DFT results

At the PET-OMat-S+D3(BJ) (machine-learned potential) level, the (111) surface of Cu2O in Pn-3m (12.2 Å film) shows an E_surf of 1.21 J/m2. At the PET-MAD-S 1.6+D3(BJ) (machine-learned potential) level, MgZn3Ge2Si2N8 in P1 shows a formation enthalpy of -0.83 eV/atom. At the HSE06@PBE level, a neutral N-on-C antisite in Si2CN4 in Aea2 (28-atom cell) (remark: doubtful) shows a computed maximum gap around the Fermi energy of 2.362 eV. At the DFT-PBEsol level, ordered Sn₀.₁₂₅Si₀.₈₇₅ in Pmm2, no. 25 shows a computed VBM–CBM gap of 0.19 eV.